Formula  Symmetry  Case  Theory  Theoretical band-gap energy [eV]
ordered Ga0.5Al0.5N  P3m1  under biaxial strain of +3% in the (0001) plane  revPBE+D3(BJ)  2.5